Calculated properties

CsCl-type cobalt monosilicide [Pm3̄m, No. 221], -2.25% biaxial strain parallel to (001) by PBEsol -> net spin moment 0.2 μB per atom
ordered Mo₀.₂₅W₀.₇₅ [Immm, No. 71], (010) biaxial strain, ε_∥ = +2%, ε_⊥ = 0 by HSEsol -> computed band-gap energy 0.0 eV